(2×1)-reconstructed Si(100) carrying one H on every dimer atom, etch step H2O2(g) → H2O (near the surface, with no covalent bond to it) + O (on its neighbour Si and the site's own Si), with the surface's Si-Si (the named bond) parted (the first reaction of H2O2 near the Si-Si back bond of (*Si)SiF3; once the site has reacted with 2 HF), 1.18 nm² surface cell by r²SCAN+rVV10 -> O-O distance at the transition state (a bond that the reaction breaks) 1.69 Å, lower bound on the transition state's imaginary frequency 289 cm-1